Calculated properties

When calcium magnesium chromium fluoride (CaMg3Cr8F48) (space group P-1) (anion: F) is calculated with r2SCAN+U+rVV10, the energy of hydrolysis to HF is -2.77 eV per H₂O.